Calculations on the decomposition of surface-bound C$_2$H$_4$ to surface-bound CH$_2$CH and hydrogen adatom on Mo(110) with optB88-vdW//rev-vdW-DF2 (remark: the same calculation in rev-vdW-DF2 missed its lab check) yield an activation energy from the adsorbed reactant of 0.47 eV and a transition-state energy relative to the gas-phase reactant of -1.19 eV.